First-principles data

| compound | space group | system | functional | remark | ionization potential [eV] |
|---|---|---|---|---|---|
| pyrochlore dysprosium digermanate | - | (211) facet | DFT (r2SCAN) | 4f levels left out | 5.82 |
| Ca9Si4O16(O2) | P21/c | (001) surface | DFT (r2SCAN) | - | 5.02 |
| Ba1 F1 Mg1 P1 | P4/nmm, no. 129 | (102) facet | DFT (r2SCAN) | - | 3.76 |
| B1 La1 N2 | R-3c, no. 167 | (01-12) facet | DFT (r2SCAN) | - | 2.67 |
| Ag1 Cs1 Te1 | R-3, no. 148 | (10-11) facet | r2SCAN+rVV10 | - | 3.67 |
| Al1 N3 Sr3 | P6<sub>3</sub>/m, no. 176 | (0001) facet | r2SCAN+rVV10 | - | 3.47 |
| Ca1 Mg1 Te2 | R-3m, no. 166 | (10-14) facet | r2SCAN+rVV10 | - | 4.98 |
| Rb8K6Si4Te3F24 | R-3m | (0001) surface | DFT (r2SCAN) | - | 3.21 |
| LaMgSiO4F | C2/c | (100) surface | r2SCAN+rVV10 | - | 6.62 |
| Ba1 Be4 Ca1 N4 | P4/nbm, no. 125 | (001) facet | DFT (r2SCAN) | - | 1.10 |
| BaVO3Cl | Pnma | (001) surface | r2SCAN+rVV10 | - | 7.09 |
| ZnBeSnGeN4 | Pc | (010) surface | DFT (r2SCAN) | - | 5.16 |
| Cs1 Cu2 Te4 V1 | Ama2, no. 40 | (010) facet | DFT (r2SCAN) | - | 3.82 |
| Au1 Li1 O2 | C2/m, no. 12 | (10-1) facet | DFT (r2SCAN) | - | 6.18 |
| ordered Ga<sub>0.2</sub>Al<sub>0.8</sub>N | P6<sub>3</sub>mc, no. 186 | (10-10) facet | r2SCAN+rVV10 | - | 5.69 |
| Ba1 Ir2 O6 | P6<sub>3</sub>/mcm, no. 193 | (0001) facet | DFT (r2SCAN) | - | 2.84 |
| calcite lutetium orthoborate | R-3c, no. 167 | (10-14) facet | DFT (r2SCAN) | - | 6.52 |
| Cs2Sc4O7 | C2/m | (001) surface | r2SCAN+rVV10 | - | 2.73 |
| VO (vanadium(II) oxide) | Pmmn, no. 59 | (101) facet | DFT (r2SCAN) | - | 1.98 |
| Al2 O4 V1 | Imma, no. 74 | (101) facet | DFT (r2SCAN) | - | 4.40 |
| Bi1 Br4 Cu1 | P-1, no. 2 | (001) facet | DFT (r2SCAN) | - | 5.90 |
| Be2 Cd1 S3 | Cmc2<sub>1</sub>, no. 36 | (100) facet | r2SCAN+rVV10 | - | 7.06 |
| YHf2ZrN5 | Cmcm | (130) surface | DFT (r2SCAN) | - | 3.67 |
| Cd1 Cu2 S4 Si1 | C2/m, no. 12 | (10-1) facet | r2SCAN+rVV10 | - | 5.24 |